DFT results

[PBEsol] Hf0.5Zr0.5O2 with tungsten on 12.5% of its cation sites and charge-compensating vacancies on 6.25% of its cation sites, in the polar orthorhombic Pca2_1 phase, stress-free, single Zr14Hf12W4O64 special quasirandom structure, lowest-barrier path found without constraints for polarization reversal in 32 formula units (remark: not checked against measurements; the polar phase is strongly distorted): barrier height for polarization switching = 40.5 meV per formula unit
[r²SCAN on r²SCAN+rVV10 geometries] vacuum-separated Hf0.5Zr0.5O2 (110) slab containing 2 cation planes and constructed from the tetragonal structure (space group P42/nmc), indexed with a = 3.6 Å, b = 3.6 Å, c = 5.2 Å, alternating Hf/Zr layers, coverage of 2 H2O per 26 Å² surface cell on each side (remark: not checked against measurements; sensitive to the arrangement of H): vacuum-level difference ΔE_vac between the two sides (absolute value) = 0.02 eV
[r²SCAN ΔSCF on r²SCAN+rVV10 geometries] hydroxylated alpha-phase Al2O3 (0001) with 15.3 × 10¹⁴ bridging OH groups per cm², Cl atom (in C3H7Cl2Si; bonded to Si; accepting an H bond from O; one of 2 alike) of the adsorbed product of the step O-H* + Si(nPr)Cl3 → O-Si(nPr)Cl2* + HCl, adsorbed at an areal density of 0.73/nm² (remark: not checked against measurements; the product may have lower forms): core-level Cl 2p3/2 binding-energy shift (relative to Cl bonded to Si in gaseous Si(nPr)Cl3) = -2.22 eV, initial-state part of the Cl 2p3/2 shift (relative to Cl bonded to Si in gaseous Si(nPr)Cl3) = -1.31 eV, final-state (screening) part of the Cl 2p3/2 shift (relative to Cl bonded to Si in gaseous Si(nPr)Cl3) = -0.91 eV
[rev-vdW-DF2] reaction Ru(Cp)* + O* → Ru(cyclo[CCHCHCHCH])* + OH* on Ru(10-11): dTS(C-H), breaking bond = 1.47 Å, H-O separation at the saddle point for the nascent bond = 1.17 Å, modulus of the imaginary harmonic frequency of the transition structure on a rigid slab = 1224 1/cm, q_ads(TS), net Bader charge = -0.75 e, ZPE difference between transition state and initial state = -0.18 eV
[r²SCAN] InGaZnO4 with an amorphous structure, Zn atom (bonded to 4 O; 3.73 Å from the defect) at an O vacancy holding one H (charge -1; as H on metal; the missing O was bonded to 2 Ga and 2 Zn; nearest metals Zn at 2.0 Å, Ga at 2.0 Å, Zn at 2.0 Å, Ga at 2.4 Å and Zn at 3.3 Å) (remark: not checked against measurements; a learned potential made the glass; metals trap two of the electrons, and in HSE06 such forms are almost never as stable as charge +1; without the cell's charged background, about 0.2 eV higher per unit of positive charge; with the core hole its sign may differ): initial-state zinc 1s core-electron binding energy minus its mean value in the film without defects = 0.35 eV, initial-state chemical shift of the Zn 1s XPS binding energy from the same atom's defect-free value = -0.03 eV
[PBEsol ΔSCF on r²SCAN+rVV10 geometries] CH3-terminated Si(111) (one CH3 per surface Si atom), surface C atom (bonded to 3 H, and to C of the adsorbate; 2.1 Å above the adsorbate-free surface's top heavy atom) beside reacted CO2 (turned into C2H3O2 (with CH3 from the slab, on Si)), adsorbed at an areal density of 0.87/nm² (remark: other products may be lower): C 1s core-level binding energy (CLBE, from the surface's pre-adsorption vacuum level, aligned to one measured peak) = 289.70 eV
[HSE06 on r²SCAN geometries] amorphous gallium zinc oxide with an atomic Ga:Zn ratio of 1:1, Zn atom (neighbours O at 1.84, 1.89 and 2.13 Å; nearest metal Ga at 2.72 Å; 2.14 Å from the defect) at an O vacancy holding one H (charge 0; as H on metal; the missing O was bonded to 2 Ga and 2 Zn; nearest metals Ga at 1.6 Å, Ga at 1.7 Å, Zn at 2.1 Å, Zn at 2.4 Å and Zn at 2.9 Å) (remark: a learned potential made the glass; this form is never the stable one in HSE06): Ns↑ − Ns↓ in the atom's PAW sphere = 0.025 electrons, p-orbital spin population in the atom's PAW sphere = 0.037 electrons, local d spin magnetization in the PAW sphere = 0.011 electrons
[r²SCAN] Mo substituting for Pd in amorphous Pd80Si20, arithmetic mean over sites (remark: a learned potential made the glass): Bader charge on the Mo atom = 0.83 e, Mo Bader volume = 14.0 Å3, m_Mo = 0.2 μ_B, distance from Mo to its nearest neighbor = 2.50 Å
[PBEsol (partly with r²SCAN force constants) + T-matrix and Boltzmann transport] c-indium oxide, germanium atom occupying an indium lattice site, S6 site of the In sublattice, net charge +1, ignoring scattering by free electrons and holes (remark: the same calculation in r2SCAN missed its lab check on dopants that give free carriers; the defect's scattering is probably a little low): phononic thermal conductivity at 300 K with 1 × 10¹⁷ defects per cubic centimeter = 12.8 W/m-K, 300 K lattice thermal conductivity at a defect density of 1E18 cm-3 = 12.8 W/m-K, phonon thermal conductivity at 300 K and a defect density of 1 × 10¹⁹ cm⁻³ = 12.7 W/m-K, lattice contribution to the thermal conductivity at 300 K with 1 × 10²⁰ defects per cm³ = 12.2 W/m-K, kL (300 K, defect conc. 1e21 cm⁻³) = 9.66 W/m-K
[optB88-vdW//r²SCAN+rVV10] bare Co(0001) surface, reaction [C5H7O2]* + MoO2Cl2 → Cl* + [C5H7O2]MoO2Cl* at a full inhibitor layer of acetylacetone (enol) (bound by Hacac → C5H7O2* + ½ H2; 2.7 per nm²), supercell area of 1.47 nm² (remark: not checked against measurements): E(adsorbed products) − E(separated reactants) = -0.39 eV
[RPBE//rev-vdW-DF2] N(CH3)3 on Ni-terminated delta-Ni2Si(100) (axes b < a < c) (remark: the same calculation in rev-vdW-DF2 missed its lab check): Ead (negative = bound) = -0.58 eV, reaction energy to form it from the gases CH4, NH3 and H2 = 2.59 eV
[rev-vdW-DF2 with spin-orbit coupling] a 4-layer stack of WSe2 in AbA CaC BcB CbC stacking, sites lettered from the bottom, anions in capitals (remark: not checked against measurements): site-averaged electrostatic potential difference φ_2 − φ_1 (layers indexed bottom to top) = 61.4 mV, site-averaged electrostatic potential difference φ_3 − φ_2 (layers indexed bottom to top) = 51.8 mV, site-averaged electrostatic potential difference φ_4 − φ_3 (layers indexed bottom to top) = -8.8 mV
[r²SCAN] amorphous Ru50Ti50 with one added Al atom, atom relaxed after insertion at the largest voids, unweighted mean over sites (remark: a learned potential made the glass): Bader charge of Al at the saddle point of the lowest-barrier hop = 1.32 e, atomic volume of Al from Bader analysis, saddle point of the easiest hop = 9.0 Å3, Al magmom at the transition state of the easiest hop = 0.0 μ_B, dNN(Al) at the saddle point of the lowest-barrier hop = 2.48 Å
[rev-vdW-DF2] CH3OH(ads) → CH3(ads) + OH(ads) on Br-covered Mo(110), initial Br coverage 6.2 atoms nm⁻², A = 1.12 nm² (remark: not checked against measurements): reaction energy E_rxn, non-interacting separate adsorbates = -1.37 eV
[PBEsol] ditantalum nitride [P-3m1], N lattice sites left vacant at random, 12.1 defects per 100 lattice sites, i.e. 36% of the N sublattice (remark: a cell changed shape, which a film might not allow): density of states at the Fermi level = 0.43 states/(eV atom)
[r²SCAN+rVV10] amorphous SiO2 film surface with an areal OH density of 4.1/nm², reaction O-[C5H13O2Si]* + MoOCl4 → O-MoOCl3* + [C5H13O2Si]Cl at a full inhibitor layer of trimethoxy(propyl)silane (bound by Si(nPr)(OMe)3 + H* → SiC5H13O2* + CH4O; 2.8 per nm²), supercell area of 1.45 nm² (remark: not checked against measurements; one patch of a glass that a learned potential made; the slab has a lower form): ΔETS (vs. separated reactants) = 1.44 eV, activation barrier from the adsorbed state = 1.97 eV, E(adsorbed products) − E(separated reactants) = 0.09 eV, reaction energy from the separated reactants to the separated products = 0.91 eV
[LAK on r²SCAN geometries] amorphous In-Ga-Zn-O (In:Ga:Zn = 1:3:2), O atom (bonded to 2 In, 1 Ga and 1 Zn; 3.51 Å from the defect) at interstitial H (charge -1; as H on metal; nearest metals In at 1.7 Å, Zn at 1.9 Å, Ga at 2.3 Å, Ga at 2.9 Å and In at 3.3 Å) (remark: such values missed their lab check; a learned potential made the glass; usually not the lowest form at this charge): ¹⁷O quadrupole coupling constant (C_Q) = -2.67 MHz
[ωB97M-V//PBE0-D3(BJ)] the gas-phase reaction TeMe(iBu) → TeMe + iBu (remark: spin-orbit coupling is treated only roughly): bond strength as the dissociation enthalpy at T = 298 K = 212.2 kJ mol⁻¹, G(products) − G(reactants) at 298 K and 1 bar = 160 kJ mol⁻¹, G(products) − G(reactants) at 500 K and 1 bar = 122 kJ mol⁻¹, G(products) − G(reactants) at 700 K and 1 bar = 85 kJ mol⁻¹
[r²SCAN] sinoite (disilicon dinitride oxide), vacancy–aluminum defect pair (V(O)–Al(Si)), charge -1, atom: Al with 3 N at 1.85 to 1.87 Å, part of the defect (remark: the vacancy's electrons may be shared out unevenly): QTAIM atomic charge of Al in the ground state = 2.30 e
[HSE06 on r²SCAN geometries] amorphous indium gallium oxide with an atomic In:Ga ratio of 1:1, Ga atom (bonded to 4 O; 3.26 Å from the defect) at interstitial H (charge +1; as a hydroxyl; nearest metals In at 2.6 Å, In at 2.7 Å, In at 2.7 Å, In at 3.0 Å and Ga at 3.0 Å) (remark: such values missed their lab check; a learned potential made the glass; includes a lasting rearrangement of the glass): ⁷¹Ga C_Q = 12.5 MHz
[HSE06 ΔSCF] film of Hf0.5Zr0.5O2 on SiO2-covered Si(001), Si atom (bonded to 4 Si at 2.32 to 2.38 Å; 1.8 Å into the Si from the Si/SiO2 interface at the channel's lower face) in a stack (remark: atoms' shifts narrowly missed their lab check; one small model of the interface; the frozen core made Si's shifts 12% too large in test molecules): Si 2p core-level shift with respect to the mean binding energy in the silicon interior = -0.17 eV
[B2GP-PLYP-D3(BJ)//ωB97X-D3(BJ)] the gas-phase dissociative ionization e⁻ + NiCl2(NMe3) → NiCl(NMe3)⁺ + Cl + 2 e⁻ (remark: not checked against measurements; an electronic state is unsure): thermodynamic energy threshold E_thr at 0 K = 10.75 eV
[PBEsol on r²SCAN+rVV10 geometries] substitutional Nb on the Ga site at the 180° domain wall lying in the (10-10) plane of wurtzite GaN, IDB* zigzag wall, q = +2, 99 Å² of wall per defect, wall kept planar as it moves (remark: not checked against measurements): DW migration barrier, defect-free, same wall area = 3.305 eV
[HISS] near-interface Si dangling-bond defect backed by one N and two C at nitrided SiO2 on 4H-SiC(11-20), 0.6 Å into the 4H-SiC from interface 2, total charge 0, reaction: Si• + H2 → Si-H + H (remark: one path at one site in one model; the same calculation in HSE06 missed its lab check): EIS − E(DB⁰) − E(H2, gas) = 0.41 eV, reaction energy at infinite separation of reactants and products = 0.54 eV
[r²SCAN+rVV10] orthorhombic (Pca2_1) HfO2(001) ferroelectric capacitor with Mo(110) electrodes at zero bias, 8-cation-plane slab, molybdenum in the bcc structure strained in plane to fit the ferroelectric, abrupt interfaces, no domain walls, polarization taken relative to the cubic CaF2-type phase (remark: this method missed its lab check; includes any change in the interface's bonding): switching-induced shift of the electron injection barrier (P away from minus toward the electrode) = -0.23 eV, change in electron barrier height on polarisation reversal (away from the electrode minus towards it, rescaled to a thick film) = -0.21 eV, eff. screening length = -0.017 Å
[RPBE on r²SCAN+rVV10 geometries] single Pb atom on free-standing monolayer 1H-WS2 with a V_WS6 vacancy complex (one W and its six S neighbours missing) (remark: the same calculation in r2SCAN+rVV10 missed its lab check; the empty opening is metastable): depth of the deepest binding site below the free-atom energy (positive if bound) = 6.10 eV, energy of the lowest-energy site referenced to the adatom on the pristine sheet = -5.66 eV
[LAK + Boltzmann transport with a constant mean free path] LaNiGa2 [Cmmm], r2SCAN structure, axes a < c < b (remark: the same calculation in r2SCAN missed its lab check; so anisotropic that a polycrystal's value can lie far from the mean): initial slope dρ_H/dB of the ordinary Hall resistivity for B ∥ a at 295 K (negative if electron-like) = -0.415 ×10⁻¹⁰ m³/C, ordinary low-field Hall coefficient RH for B ∥ b at 295 K (negative for electrons) = 0.053 ×10⁻¹⁰ m³/C, low-field ordinary Hall coefficient RH at 295 K for B ∥ c = 3.05 ×10⁻¹⁰ m³/C, orientationally averaged weak-field ordinary Hall coefficient at 295 K = 0.896 ×10⁻¹⁰ m³/C
[optB88-vdW//rev-vdW-DF2] CH2C(CH)NH2 adsorbate on the mixed molybdenum/nitrogen termination of beta-Mo2N(001) (remark: the same calculation in rev-vdW-DF2 missed its lab check; the program warned about an electronic state): reaction energy to form it from the gases CH4, NH3 and H2 = 1.40 eV
[harmonic transition-state theory on r²SCAN+rVV10//rev-vdW-DF2] transfer of one chlorine atom from Al(CH3)2Cl* to the surface, leaving Al(CH3)2*, on Al/Ni-terminated NiAl(110) at an initial coverage of 12.8 Al* per nm², A = 0.94 nm² (remark: the same calculation in rev-vdW-DF2 missed its lab check on clean surfaces' barriers; may be too fast, as any rise to the separated fragments isn't counted; further bonds break past the saddle): log10 kf(200 °C) in s⁻¹ = 8.8, log10 kf(300 °C) in s⁻¹ = 9.4, log10 kf(400 °C) in s⁻¹ = 9.9, log10 of the reaction probability per gas-surface collision at 300 °C = 0.0
[optB88-vdW//rev-vdW-DF2] elementary step NH3* + I* → NH2* + HI* on Al/Sc-terminated Al3Sc(111) (remark: not checked against measurements): reaction energy E_rxn, non-interacting separate adsorbates = 1.36 eV
[r²SCAN-D4//ωB97X-D3(BJ)] gas-phase EI fragmentation pathway IrI(CO)3 + e⁻ → [IrI(CO)2]⁺ + CO + 2e⁻ (remark: not checked against measurements): thermodynamic energy threshold E_thr at 0 K = 10.62 eV
[ωB97M-V/C-PCM//B3LYP-D4] the aqueous cleavage of the Ga-O bond of Ga(OH)2(H2O)-OZn(OH)(H2O)2 (a cluster model of an oxide of In, Ga, Zn or Sn, such as IGZO or ITO) by OH⁻, 3 further explicit waters, etchant at 1 mol/L, hydrolysis (remark: this method missed its lab check; includes the metal's uptake of water; the metal may hold too few waters; forms with a further bridge, which can be much lower, were left out): Gibbs free energy of association of the separated reactants into the reactant complex at 25 °C = -44.8 kJ mol⁻¹, Gibbs free energy of activation for Ga–O bond cleavage at 25 °C relative to the separated reactants = -5.2 kJ mol⁻¹, Gibbs energy ΔG of the post-reactive complex relative to the reactants at infinite separation (25 °C) = -37.7 kJ mol⁻¹